Calculated properties

- a-In-Zn-O (cation ratio In:Zn = 2:1), O atom (bonded to 3 In and 1 Zn; 3.13 Å from the defect) at an O vacancy with one H 3.3 Å away (charge -1; as H on metal; the missing O was bonded to 3 In and 1 Zn; the metals nearest to the vacant site are In at 1.8 Å, In at 1.9 Å, In at 2.0 Å, In at 3.4 Å and In at 3.5 Å): HSE06 on r2SCAN geometries (remark: such values missed their lab check; a learned potential made the glass; metals trap two of the electrons, and in HSE06 such forms are almost never as stable as charge +1; the sign means little, as η is near 1) quadrupole coupling C_Q of ¹⁷O -3.11 MHz
- SiBrI3 adsorbed on Si-terminated Mo5Si3(110): rev-vdW-DF2 shortest bond from adsorbate Si to surface Si 2.59 Å, shortest bond from adsorbate I to surface Mo 2.81 Å, Br-Si bond length within the adsorbate 2.31 Å, longest Si-I bond length within the adsorbate 2.80 Å
- nickel (Fm-3m), He_i at the pure edge dislocation, b = (1/2)⟨110⟩,, 1/2⟨110⟩(111) slip system, dislocation line along ⟨112⟩, one defect every 8.7 Å along the dislocation: RPBE (remark: the same calculation in r2SCAN missed its lab check) binding energy to the dislocation (positive if they attract) 1.12 eV
- zinc-blende Ge0.5Si0.5, interstitial nitrogen atom, ordered structure, +1 charge state: HSE06 (remark: rough, as its electronic state depends on the k-points) distance from N to Si (the 2 nearest Si) 1.76 Å, stretching force constant between N and Si (the 2 nearest Si) 14.9 eV/Å², distance from N to Ge (the nearest Ge) 1.84 Å, stretching force constant between N and Ge (the nearest Ge) 16.8 eV/Å²
- vacant N site near the interface of SiO2 on Si3N4, distance to interface 1 = 1.1 Å, in a-SiO2, Si coordination number 3: HSE06 (remark: one site in one model; the defect moves or rebonds away from this site; its rebonding leaves an atom further out short of a bond; not converged with the cell's size; this method missed its lab check) effective correlation energy U (charge 0) 0.97 eV
- OH-terminated α-cristobalite SiO2(101) with 4.9 single Si-OH groups per nm², band of the O-H stretch of hydrogen-bonded OH bonded to Hf and Si (one mode per cell) at the reacting site after the step O-HfCl3* + H2 → O-HfHCl2* + HCl (earlier: HfCl4 binds at O-H and loses Cl as HCl), simulation cell of 1.6 nm²: PBEsol (remark: such values missed their lab check in r2SCAN+rVV10; the product may have lower forms) harmonic wavenumber 3202 cm-1
- a-In-Zn-O (cation ratio In:Zn = 1:1), O atom (bonded to 2 In and 2 Zn; 2.71 Å from the defect) at interstitial H (charge -1; as H on metal; nearest metals Zn at 1.6 Å, Zn at 1.6 Å, In at 2.9 Å, In at 2.9 Å and In at 3.2 Å): LAK on r2SCAN geometries (remark: such values missed their lab check; a learned potential made the glass; usually not the lowest form at this charge; includes a lasting rearrangement of the glass) quadrupole coupling C_Q of ¹⁷O 1.14 MHz
- wz-GaN:Ca,Ti with 16.7% Ca and 16.7% Ti as percentages of all cation sites, (0001) epitaxial film, +2% biaxial strain, alloy modeled by one Ga32Ca8Ti8N48 SQS, polarization reversal of 48 formula units along the lowest path found without constraints: LDA (remark: not checked against measurements) switching barrier 72.2 meV per formula unit
- gaseous Zr(vinyl)Cl3, name: trichloro(vinyl)zirconium: binary-encounter-Bethe (BEB) theory on G0W0 levels//ωB97X-D3(BJ) (remark: not checked against measurements) total electron-impact ionization cross section at 100 eV 18.8 Å², total electron-impact ionization cross section at 200 eV 14.5 Å², total electron-impact ionization cross section at 500 eV 8.38 Å², total electron-impact ionization cross section at 1000 eV 5.04 Å²
- H/Ge(001)-(2×1), H-covered everywhere but the reaction site, reaction SnH2* → Sn* + H2(g) (elimination from an adsorbed fragment; the group's H leaves with one of its own H atoms) bridging neighbouring atoms of two dimers in one row (Ge and Ge), surface supercell of 2.56 nm²: HSE06-D3(BJ)//r2SCAN+rVV10 with a CCSD(T) cluster correction (remark: not checked against measurements; includes a rearrangement after desorption) desorption energy of the gaseous product -0.34 eV
- amorphous In-Ga-Zn oxide (In:Ga:Zn = 3:1:1), O atom (neighbours In at 2.08 Å (which has 5 O), In at 2.22 Å (6 O), In at 2.44 Å (5 O), In at 2.52 Å (5 O); 3.9 Å from the defect) at an O vacancy holding two H (charge 0; as two H on metals; the missing O was bonded to 3 In and 1 Zn; nearest metals In at 2.1 Å, In at 2.1 Å, Zn at 2.3 Å, In at 2.5 Å and Zn at 2.9 Å): r2SCAN (remark: such values missed their lab check; a learned potential made the glass) quadrupole coupling C_Q of ¹⁷O -3.44 MHz, field-gradient asymmetry η 0.51
- gallium(III) nitride, aluminum atom occupying a gallium lattice site neighboring a vacant gallium site, charge -3, C1 symmetry, local vibrational mode: the 4th highest of 5 found about its light atoms, in a phonon gap: r2SCAN angle of the motion from the c axis (for the defect's Al) 66 degrees